Simulation summary

| Crystal | Symmetry | Case | Theory | Remark | Result |
|---|---|---|---|---|---|
| Ge1 Pt1 Sr2 | #63 | (100) surface | RPBE | - | CO adsorption energy using the revised PBE functional of Hammer, Hansen and Nørskov -0.78 eV |
| Bi1 K1 Zn1 | #187 | (11-22) surface | RPBE | relaxed again to a c axis 7% longer than its try's | CO adsorption energy using the revised PBE functional of Hammer, Hansen and Nørskov -0.12 eV; COOH adsorption energy using the revised PBE functional of Hammer, Hansen and Nørskov -0.19 eV; E_ads(CO) − E_ads(COOH) (RPBE) 0.07 eV |
| B1 TaC | - | (100) surface | RPBE | - | CO adsorption energy using the revised PBE functional of Hammer, Hansen and Nørskov -0.586 eV |
| Tb3Au3Ga8 | Immm | - | RPBE | −0.85 eV on another face | CO adsorption energy using the revised PBE functional of Hammer, Hansen and Nørskov -0.64 eV |
| Dy1 Ge1 Rh1 | #62 | (101) surface | RPBE | - | CO adsorption energy using the revised PBE functional of Hammer, Hansen and Nørskov -1.75 eV |
| V4GaC3 | P63/mmc | (10-10) surface | RPBE | - | CO adsorption energy using the revised PBE functional of Hammer, Hansen and Nørskov -1.199 eV |
| Pt4 Sb4 Zr3 | #121 | (102) surface, slab: large | RPBE | - | CO adsorption energy using the revised PBE functional of Hammer, Hansen and Nørskov -1.215 eV |
| Mo4 Ta3 Ti2 | #139 | (110) surface, slab: large | RPBE | - | CO adsorption energy using the revised PBE functional of Hammer, Hansen and Nørskov -2.36 eV |